First-principles data

formula, symmetry, method, result, experiment
Mn2Sb3O6Br, P2/c, r²SCAN+U+rVV10, average volume per atom 17.0 Å³/atom, -
rock-salt lanthanum monosulphide, -, r²SCAN+rVV10, enthalpy of formation -2.47 eV per atom, formation enthalpy -456 kJ/mol (298 K)